Simulation summary

HSE06 on r²SCAN geometries predicts that an O atom (bonded to 1 In and 2 Ga; 2.68 Å from the defect) at interstitial H (charge +1; as a hydroxyl; nearest metals Ga at 2.4 Å, Zn at 2.5 Å, Ga at 2.8 Å, Zn at 2.9 Å and Ga at 3.1 Å) in In-Ga-Zn oxide (amorphous, 3:2:1 metal atomic ratio) (remark: such values missed their lab check; a learned potential made the glass; the sign means little, as η is near 1) has a quadrupole coupling C_Q of ¹⁷O of 4.79 MHz.

DD-RSH-CAM predicts that Sb on Zn's site in zinc-blende ZnS in F-43m (remark: a further charge may be stable) has a highest stable charge of 3 e.

r²SCAN+rVV10 predicts that the band of the bend of OH bonded to Ga and In (mixed with the Si-O stretch of O bonded to Ga and Si; one mode per cell) at the reacting site after the step O-H* + O-SiH3* → (O)2SiH2* + H2 (earlier: SiH3(NiPr2) binds at O-H and loses NiPr2 as HNiPr2) on amorphous InGaZnO4 slab bearing 6.9 OH per square nanometer of surface (simulation cell of 1.2 nm²) (remark: such values missed their lab check in r2SCAN+rVV10; one small patch, and a learned potential made the glass; the product may have lower forms) has a harmonic wavenumber of 958 cm-1.

RPBE ΔSCF on r²SCAN+rVV10 geometries gives an N atom (bonded to 2 H and N, and to Ta of the surface; one of 2 alike) of intact adsorbed N2H4 on clean cubic TaN(100) in a distorted geometry (θ = 0.65 nm⁻²) (remark: its lab check passed, but had no case like this; the thin slab distorts; the surface is metastable, as it has a lower form; the slab is probably too thin, so it may be 0.4 eV off) a core-level N 1s binding energy (from the Fermi level, calibrated to one measured line) of 401.70 eV and a core-level N 1s binding-energy shift (relative to the substrate's own line) of 3.25 eV.